Simulation summary

* Pd2AgCu2In [P-6m2], at 12 GPa: HSE06 density of states within about 0.2 eV of the Fermi level 0.245 states/eV per atom
* Ca2Co3NiSi4 [C222]: BEEF-vdW density of states within about 0.2 eV of the Fermi level 0.543 states/eV per atom
* La2Au2CuPt3 [Cm]: vdW-DF3-opt2 density of states within about 0.2 eV of the Fermi level 0.330 states/eV per atom
* PtLi8 [I4/mmm]: HSE06 density of states within about 0.2 eV of the Fermi level 0.317 states/eV per atom
* Ti2GeAs3 [P-4m2], on the lattice of Hf2GeAs3: WC density of states within about 0.2 eV of the Fermi level 0.452 states/eV per atom
* ordered Cs1.5Rb1.5Bi [P3m1]: vdW-DF3-opt1 density of states within about 0.2 eV of the Fermi level 0.729 states/eV per atom
* Mn2Co3NiAu2N [Fmm2], -2.25% biaxial strain in the (001) plane: HSE06 density of states within about 0.2 eV of the Fermi level 0.325 states/eV per atom, spin polarisation near the Fermi level -45.64 %, largest spin moment on one atom 3.606 μB
* gamma-Cu3Sn [Fm-3m]: TM density of states within about 0.2 eV of the Fermi level 0.209 states/eV per atom, mean Fermi velocity 12.43 10⁵ m/s